Task: estimate the r²SCAN, against HSE06's band edges result for Li on Zn's site in Cs2Zn3S4 (space group Ibam).
Answer: donor CTL below the CB minimum 3.22 eV, acceptor level above the VBM 0.83 eV and trap depth of the deepest defect level, relative to the nearest band edge 0.83 eV

Task: estimate the r²SCAN+U result for Ta4Cu3O12 (space group No. 204) (remark: the magnetic order is undecided).
Answer: net spin moment 0.05 μB per atom

Q: What does r²SCAN+rVV10 give for W10Sb3Se17 (space group Pm)?
A: The average volume per atom is 21.2 Å³/atom.

Task: estimate the vdW-DF-cx result for ordered W0.5Mo0.5Te2 (space group No. 8).
Answer: net spin moment 0.00 μB per atom

Task: estimate the r²SCAN+rVV10 result for a neutral S vacancy (VS) in LaPbS (space group No. 59).
Answer: change in net spin moment caused by a single vacancy 0.00 Bohr magnetons

Q: What does r²SCAN+rVV10 give for ZrSc5N4 (space group No. 164)?
A: The theoretical density is 4.46 g/cc, the energy relative to competing phases is 38 meV atom⁻¹, the cohesive energy (E_coh) is 6.40 eV per atom and the density of states at the Fermi level is 0.30 per eV per atom.

Q: What does r²SCAN+rVV10 give for (H3O)8NiSn3Cl24·32H2O (space group P-1) (element: Cl)?
A: The electric field gradient V_zz at the Cl site is 28.34 10²¹ V/m², the chlorine quadrupole asymmetry parameter is 0.06, the ³⁵Cl nuclear quadrupole coupling constant is 55.98 MHz and the ³⁵Cl nuclear quadrupole resonance frequency is 28 MHz.

Q: What does r²SCAN+U+rVV10 give for AlMn2BiPbO8 (space group No. 12)?
A: The average volume per atom is 12.5 Å³/atom.